Within PBEsol, LuMgNO [P4/mmm] (remark: doubtful: two programs disagree under PBEsol) is found to have a relative permittivity ε$_{r}$ (electronic contribution, averaged over directions) of 7.530 and a direction-averaged n(0) of 2.744.
3R graphite (C) (+1.12% shear strain between [1-100] and [11-20]) was studied in r2SCAN+rVV10, where its E(ε) − E(0) equals 1.575 meV atom⁻¹ and its shear stress component equals 5.163 GPa.
Within AM05, MgZrCu [P4/nmm] (on the lattice of MgZrAg) is found to have a near-Fermi-level density of states (DOS, window half-width ≈ 0.2 eV) of 0.472 states/eV per atom.
NbRhGe [F$\bar{4}$3m] (+1% uniaxial strain along [110]) was studied in r2SCAN, where its volume per atom equals 17.5 Å3/atom.
Within r2SCAN, ZrTaAu$_{8}$ [Cmmm] (remark: without LO-TO splitting) is found to have a maximum zone-center phonon frequency (no LO-TO splitting) of 212 cm^-1.
MnFe$_{2}$In$_{3}$ [Cmmm] was studied in PBEsol, where its near-Fermi-level density of states (DOS, window half-width ≈ 0.4 eV) equals 0.713 states/eV per atom, its Voigt–Reuss–Hill shear modulus equals 48.36 GPa, its aggregate Young's modulus Y (VRH) equals 126.7 GPa, its ω$_{max}$(Γ) of the simulation cell equals 229.1 cm^-1, its largest on-site spin moment equals 3.211 μ_B and its Poisson's ratio (Voigt–Reuss–Hill average) equals 0.310.
Ag$_{2}$In$_{2}$S$_{3}$Se [C2] was studied in r2SCAN, where its volume per atom equals 25.4 Å3/atom.
Within r2SCAN, BaPb$_{3}$S$_{4}$ [Cmmm] (-1.6% uniaxial strain along [010]) (remark: without LO-TO splitting) is found to have a maximum zone-center phonon frequency (no LO-TO splitting) of 259 cm^-1.